First-principles data

free-standing (111) slab of cubic (Fm-3m) HfO2 with 2 cation layers, zero adsorbate coverage; r2SCAN+rVV10 (remark: not checked against measurements); surface stress component parallel to the 7.13 Å lattice vector (positive = tensile) 5.75 N/m; surface stress component perpendicular to the 7.13 Å axis (positive in tension) 5.74 N/m; shear surface stress abs(f12) (axis 1 along the 7.13 Å lattice vector) 0.00 N/m
amorphous In-Ga-O with In:Ga = 1:5, O atom (neighbours Ga at 1.83 Å (which has 5 O), Ga at 1.89 Å (4 O), Ga at 1.99 Å (6 O)), no defects, quench #2; LAK ΔSCF on r2SCAN geometries (remark: not checked against measurements; a learned potential made the glass); ΔBE(O 1s) relative to the O mean in the defect-free film -0.34 eV
reaction N2* → 2 N* on N/Ti-terminated TiN(100); harmonic transition-state theory on r2SCAN+rVV10//rev-vdW-DF2 (remark: the same calculation in rev-vdW-DF2 missed its lab check on barriers; a much lower path may exist); log10 k_fwd (s⁻¹) at 200 °C -26.3; log10 k_fwd (s⁻¹) at 300 °C -19.7; log10 k_fwd (s⁻¹) at 400 °C -15.1; log10 of the backward rate constant in site⁻¹ s⁻¹ at 300 °C and unit coverages 3.3; log10 γ at 300 °C, γ = reaction probability per gas-surface collision -30.3
the reaction Al(CH3)Cl2* → AlCl2* + CH3* on Al-terminated θ-CuAl2(001); r2SCAN+rVV10//rev-vdW-DF2 (remark: this method puts whole depositions too far uphill); ΔrE for separately adsorbed species 0.20 eV
coherently strained Nb on Pd(110); r2SCAN+rVV10 (remark: this method missed its lab check on wetting; the program warned about an electronic state; the slab's magnetism may be an artefact); formation energy per atom of monolayer 1 relative to the unstrained bulk metal (negative = wetting) -0.17 eV; film growth energy per atom for monolayer 2, referenced to the relaxed bulk metal 0.13 eV; film growth energy per atom for monolayer 3, referenced to the relaxed bulk metal 0.16 eV; γ(1 ML/substrate) − γ(bare substrate), with μ_metal = E_bulk -0.25 J m-2; first-layer binding energy per atom with respect to isolated gas-phase atoms (positive if bound) 6.93 eV
gaseous AlF3, name: aluminium trifluoride; ωB97M-V//ωB97X-D3(BJ) (remark: unsure, as CCSD(T) disagrees; may be wrong, to judge by measurements); VIE 14.85 eV
bare Cu(111) slab, reaction RuCpEt(CO)2 → Ru(C5H5)Et(CO)* + CO* (RuCpEt(CO)2 = dicarbonyl(cyclopentadienyl)(ethyl)ruthenium), cell footprint 0.88 nm²; r2SCAN+rVV10; Ru–C separation at the saddle point for the bond that breaks 2.43 Å; TS imaginary frequency (lower bound) 139 cm⁻¹
a regular In-O bond near the interface of amorphous Al2O3 on amorphous InGaZnO4, 3.3 Å into the amorphous InGaZnO4 from interface 2, total charge 0, reaction: In-O + HF → In-F + H-O; HSE06 (remark: one path at one site in one model; a higher saddle may be missing; more than one step, with one saddle converged; not checked against measurements); relative energy of the transition state (zero: separated neutral site and HF gas molecule) 0.21 eV
gas-phase dissociative electron attachment e⁻ + Zr(MeCp)Me(OMe) → ZrMe(OMe) + MeCp⁻; B2GP-PLYP-D3(BJ)//ωB97X-D3(BJ) (remark: not checked against measurements; a ground state's spin is unsure); thermochemical threshold Eth(0 K) 3.17 eV
fluorinated β-phase Ga2O3(010) with 11.6 F per square nanometre, ligand transfer F* + Al(CH3)3 → CH3* + AlF(CH3)2, which hands CH3 to a top Ga atom (originally bonded to 3 F and 2 O; already with 2 CH3 in place of as many F; already 2.8 Å from its original site), simulation cell with a 1.37 nm² cross-section parallel to the surface; r2SCAN+rVV10 (remark: not checked against measurements; the surface is metastable, as it has a lower form); adsorption energy E_ads prior to reaction, with negative values for exothermic adsorption -1.43 eV
reactant complex of the gas-phase ligand exchange Ni(CH2CHCH2)Cp + AlH(CH3)2 → NiHCp + Al(CH2CHCH2)(CH3)2, 2S+1 = 1; ωB97X-D3(BJ); Ni-C internuclear distance for the bond broken in going from reactants to products 1.99 Å; bond order (Mayer) of the Ni–C bond broken on going from reactants to products 1.93; Al-H internuclear distance for the bond broken in going from reactants to products 1.74 Å; bond order (Mayer) of the Al–H bond broken on going from reactants to products 0.45; r(Ni–H) for the bond made in the reaction 1.54 Å; Mayer bond index of the Ni-H bond that the reaction creates 0.53
the gas-phase dissociative electron attachment e⁻ + AlClI → AlCl + I⁻; ωB97M-V//ωB97X-D3(BJ) (remark: not checked against measurements); thermochemical threshold Eth(0 K) -1.59 eV